First-principles data

Q: What does r2SCAN meta-GGA give for polar orthorhombic (Pca21) HfO2 with Lu on 6.25% of the cation sites and compensating vacancies on 1.56% of the O sites (stress-free, one quasi-random Hf30Lu2O63 cell, uniform polarization reversal with oxygen crossing the cation planes, through Pbcm) (remark: the same calculation in r2SCAN+rVV10 missed its lab check; real films switch at far lower fields)?
A: The forward intrinsic coercive field (maximum-slope estimate from the switching path) is 19.6 MV/cm and the intrinsic switching field from the maximum slope of the energy path, backward is 19.2 MV/cm.

Task: estimate the DFT-LDA result for polar o-Hf₀.₅Zr₀.₅O₂ with 6.25% of the cations replaced by Ti (Hf₁₅Zr₁₅Ti₂O₆₄ SQS (one configuration), (001) film strained biaxially by +1%, collective polarization reversal with role reversal of polar and spacer layers) (remark: the same calculation in r2SCAN+rVV10 missed its lab check; real films switch at far lower fields).
Answer: forward intrinsic coercive field (maximum-slope estimate from the switching path) 25.5 MV/cm and intrinsic switching field from the maximum slope of the energy path, backward 25.1 MV/cm

Q: What does r2SCAN+rVV10 give for polar orthorhombic (Pca21) Hf0.5Zr0.5O2 with Pb on 3.12% of the cation sites and compensating vacancies on 1.56% of the O sites (stress-free, one quasi-random Zr16Hf15PbO63 cell, uniform polarization reversal with the polar and spacer layers swapping roles) (remark: this method missed its lab check; another path to the same state is lower; real films switch at far lower fields)?
A: The forward intrinsic coercive field (maximum-slope estimate from the switching path) is 15.7 MV/cm and the intrinsic switching field from the maximum slope of the energy path, backward is 13.4 MV/cm.

Task: estimate the DFT (PBEsol) result for wurtzite-structure AlN containing 16.7 at.% magnesium and 16.7 at.% titanium relative to total cations (zero stress, single Al₃₂Mg₈Ti₈N₄₈ SQS, homogeneous polarization switching via the nonpolar h-BN-like phase) (remark: the same calculation in r2SCAN+rVV10 missed its lab check; real films switch at far lower fields).
Answer: forward intrinsic coercive field (maximum-slope estimate from the switching path) 12.3 MV/cm and intrinsic switching field from the maximum slope of the energy path, backward 12.0 MV/cm

Task: estimate the r2SCAN+rVV10 result for polar orthorhombic (Pca21) HfO2 with Mg on 3.12% of the cation sites and compensating vacancies on 1.56% of the O sites ((001) film at +1% biaxial strain, one quasi-random Hf31MgO63 cell, uniform polarization reversal with oxygen crossing the cation planes, through Pbcm) (remark: this method missed its lab check; real films switch at far lower fields).
Answer: forward intrinsic coercive field (maximum-slope estimate from the switching path) 17.2 MV/cm and intrinsic switching field from the maximum slope of the energy path, backward 17.2 MV/cm

Task: estimate the r2SCAN meta-GGA result for polar o-ZrO₂ with 6.25% of the cations replaced by Ti (Zr₃₀Ti₂O₆₄ SQS (one configuration), (001) film strained biaxially by +2%, collective polarization reversal with role reversal of polar and spacer layers) (remark: the same calculation in r2SCAN+rVV10 missed its lab check; probably an upper bound; real films switch at far lower fields).
Answer: forward intrinsic coercive field (maximum-slope estimate from the switching path) 30.7 MV/cm and intrinsic switching field from the maximum slope of the energy path, backward 23.4 MV/cm

Task: estimate the DFT (PBEsol) result for wurtzite ZnO with Li on 8.33% of the cation sites and Ga on 8.33% of the cation sites (stress-free, one quasi-random Zn40Li4Ga4O48 cell, uniform polarization reversal through the layered hexagonal structure) (remark: the same calculation in r2SCAN+rVV10 missed its lab check; real films switch at far lower fields).
Answer: forward intrinsic coercive field (maximum-slope estimate from the switching path) 15.4 MV/cm and intrinsic switching field from the maximum slope of the energy path, backward 14.3 MV/cm

Q: What does DFT (PBEsol) give for wurtzite-structure AlN containing 25 at.% magnesium and 25 at.% zirconium relative to total cations (zero stress, single Al₂₄Mg₁₂Zr₁₂N₄₈ SQS, homogeneous polarization switching via the nonpolar h-BN-like phase) (remark: the same calculation in r2SCAN+rVV10 missed its lab check; real films switch at far lower fields)?
A: The forward intrinsic coercive field (maximum-slope estimate from the switching path) is 4.9 MV/cm and the intrinsic switching field from the maximum slope of the energy path, backward is 5.5 MV/cm.

Task: estimate the DFT (PBEsol) result for wurtzite AlN doped with In (16.7% of all cation sites), with the dopants restricted to alternating c-planes (stress-free conditions, Al₄₀In₈N₄₈ computational cell, concerted polarization reversal of the whole cell via the layered hexagonal geometry) (remark: the same calculation in r2SCAN+rVV10 missed its lab check; real films switch at far lower fields).
Answer: forward intrinsic coercive field (maximum-slope estimate from the switching path) 34.0 MV/cm and intrinsic switching field from the maximum slope of the energy path, backward 34.1 MV/cm

Task: estimate the r2SCAN+rVV10 result for Ge-doped wurtzite GaN with Ge on 12.5% of cation sites and charge-compensating vacancies on 4.17% of cation sites (zero stress, single Ga₄₀Ge₆N₄₈ SQS, homogeneous polarization switching via the nonpolar h-BN-like phase) (remark: this method missed its lab check; real films switch at far lower fields).
Answer: forward intrinsic coercive field (maximum-slope estimate from the switching path) 37.8 MV/cm and intrinsic switching field from the maximum slope of the energy path, backward 36.5 MV/cm

Q: What does r2SCAN+rVV10 give for wurtzite-structure AlN containing 25 at.% zinc and 25 at.% titanium relative to total cations (zero stress, single Al₂₄Zn₁₂Ti₁₂N₄₈ SQS, homogeneous polarization switching via the nonpolar h-BN-like phase) (remark: this method missed its lab check; real films switch at far lower fields)?
A: The forward intrinsic coercive field (maximum-slope estimate from the switching path) is 15.8 MV/cm and the intrinsic switching field from the maximum slope of the energy path, backward is 14.9 MV/cm.

Q: What does DFT-LDA give for polar o-ZrO₂ with 6.25% of the cations replaced by Sc and 1.56% of the O sites left vacant as compensation ((001) film with εxx = εyy = +1% in the film plane, one Zr₃₀Sc₂O₆₃ SQS supercell, all polar units switched together via the tetragonal phase) (remark: the same calculation in r2SCAN+rVV10 missed its lab check; real films switch at far lower fields)?
A: The forward intrinsic coercive field (maximum-slope estimate from the switching path) is 8.5 MV/cm and the intrinsic switching field from the maximum slope of the energy path, backward is 8.0 MV/cm.

Task: estimate the DFT (PBEsol) result for polar o-ZrO₂ with 6.25% of the cations replaced by Ce (Zr₃₀Ce₂O₆₄ SQS (one configuration), (111) film strained biaxially by +2%, collective polarization reversal with role reversal of polar and spacer layers) (remark: the same calculation in r2SCAN+rVV10 missed its lab check; real films switch at far lower fields).
Answer: forward intrinsic coercive field (maximum-slope estimate from the switching path) 6.0 MV/cm and intrinsic switching field from the maximum slope of the energy path, backward 6.0 MV/cm

Q: What does r2SCAN meta-GGA give for wurtzite-structure AlN containing 8.33 at.% zinc and 8.33 at.% silicon relative to total cations (film orientation (0001), biaxial strain +2%, one Al₄₀Zn₄Si₄N₄₈ SQS, switching path: uniform, via layered hexagonal) (remark: the same calculation in r2SCAN+rVV10 missed its lab check; real films switch at far lower fields)?
A: The forward intrinsic coercive field (maximum-slope estimate from the switching path) is 31.6 MV/cm and the intrinsic switching field from the maximum slope of the energy path, backward is 32.2 MV/cm.

Task: estimate the DFT (PBEsol) result for polar o-phase HfO₂ with Si on 6.25% of cation sites, the dopants occupying neighbouring cation planes one after another, perpendicular to the Pca2_1 c axis (stress-free Hf₃₀Si₂O₆₄ supercell, uniform polarization switching with interchange of the polar and nonpolar layers) (remark: the same calculation in r2SCAN+rVV10 missed its lab check; another path to the same state is lower; real films switch at far lower fields).
Answer: forward intrinsic coercive field (maximum-slope estimate from the switching path) 13.1 MV/cm and intrinsic switching field from the maximum slope of the energy path, backward 13.4 MV/cm

Q: What does DFT (PBEsol) give for polar orthorhombic (Pca21) HfO2 with uncompensated vacancies on 1.56% of the O sites ((001) film at -2% biaxial strain, Hf32O63 cell, uniform polarization reversal through the tetragonal structure) (remark: the same calculation in r2SCAN+rVV10 missed its lab check; real films switch at far lower fields)?
A: The forward intrinsic coercive field (maximum-slope estimate from the switching path) is 18.8 MV/cm and the intrinsic switching field from the maximum slope of the energy path, backward is 18.5 MV/cm.

Q: What does r2SCAN meta-GGA give for V,N-codoped polar orthorhombic HfO₂ (Pca2₁) with V on 6.25% of cation sites and N on 3.12% of anion sites (zero pressure, single Hf₃₀V₂O₆₂N₂ SQS realization, uniform (no nucleation or domain walls) switching through the tetragonal phase) (remark: the same calculation in r2SCAN+rVV10 missed its lab check; real films switch at far lower fields)?
A: The forward intrinsic coercive field (maximum-slope estimate from the switching path) is 11.9 MV/cm and the intrinsic switching field from the maximum slope of the energy path, backward is 20.8 MV/cm.

Q: What does r2SCAN+rVV10 give for o-HfO₂ (Pca2₁, polar) ((011) film, ε_biax = +3%, homogeneous ferroelectric switching, oxygen-crossing path, Pbcm intermediate structure) (remark: this method missed its lab check; real films switch at far lower fields)?
A: The forward intrinsic coercive field (maximum-slope estimate from the switching path) is 15.7 MV/cm and the intrinsic switching field from the maximum slope of the energy path, backward is 15.7 MV/cm.

Task: estimate the DFT-LDA result for polar o-Hf₀.₅Zr₀.₅O₂ with 6.25% of the cations replaced by Sc and 1.56% of the O sites left vacant as compensation ((001) film with εxx = εyy = -1% in the film plane, one Hf₁₅Zr₁₅Sc₂O₆₃ SQS supercell, all polar units switched together via the tetragonal phase) (remark: the same calculation in r2SCAN+rVV10 missed its lab check; real films switch at far lower fields).
Answer: forward intrinsic coercive field (maximum-slope estimate from the switching path) 11.0 MV/cm and intrinsic switching field from the maximum slope of the energy path, backward 10.6 MV/cm

Task: estimate the r2SCAN+rVV10 result for wurtzite AlN with Gd on 33.3% of the cation sites ((0001) film at +3% biaxial strain, one quasi-random Al32Gd16N48 cell, uniform polarization reversal through the layered hexagonal structure) (remark: this method missed its lab check; real films switch at far lower fields).
Answer: forward intrinsic coercive field (maximum-slope estimate from the switching path) 23.5 MV/cm and intrinsic switching field from the maximum slope of the energy path, backward 24.0 MV/cm

Q: What does r2SCAN meta-GGA give for polar orthorhombic (Pca21) Hf0.5Zr0.5O2 with S on 3.12% of the anion sites (mechanically free, single SQS configuration Hf₁₆Zr₁₆O₆₂S₂, uniform polarization flip, spacer layers turn polar and polar layers turn into spacers) (remark: the same calculation in r2SCAN+rVV10 missed its lab check; real films switch at far lower fields)?
A: The forward intrinsic coercive field (maximum-slope estimate from the switching path) is 12.6 MV/cm and the intrinsic switching field from the maximum slope of the energy path, backward is 15.3 MV/cm.

Q: What does r2SCAN meta-GGA give for polar o-ZrO₂ with 3.12% of the cations replaced by Ba and 1.56% of the O sites left vacant as compensation (Zr₃₁BaO₆₃ SQS (one configuration), (111) film strained biaxially by 0%, collective polarization reversal with role reversal of polar and spacer layers) (remark: the same calculation in r2SCAN+rVV10 missed its lab check; real films switch at far lower fields)?
A: The forward intrinsic coercive field (maximum-slope estimate from the switching path) is 9.3 MV/cm and the intrinsic switching field from the maximum slope of the energy path, backward is 6.9 MV/cm.

Q: What does DFT-LDA give for Pca21-phase Hf₀.₅Zr₀.₅O₂ doped with 6.25% La and 3.12% Ti (cation-site basis) and containing 1.56% compensating O vacancies (O-site basis) (zero pressure, single Zr₁₅Hf₁₄La₂TiO₆₃ SQS realization, uniform (no nucleation or domain walls) switching through the tetragonal phase) (remark: the same calculation in r2SCAN+rVV10 missed its lab check; real films switch at far lower fields)?
A: The forward intrinsic coercive field (maximum-slope estimate from the switching path) is 11.5 MV/cm and the intrinsic switching field from the maximum slope of the energy path, backward is 8.2 MV/cm.

Q: What does DFT (PBEsol) give for polar o-HfO₂ with 3.12% of the cations replaced by Ca and 1.56% of the O sites left vacant as compensation ((001) film with εxx = εyy = -3% in the film plane, one Hf₃₁CaO₆₃ SQS supercell, all polar units switched together via the tetragonal phase) (remark: the same calculation in r2SCAN+rVV10 missed its lab check; real films switch at far lower fields)?
A: The forward intrinsic coercive field (maximum-slope estimate from the switching path) is 15.4 MV/cm and the intrinsic switching field from the maximum slope of the energy path, backward is 12.9 MV/cm.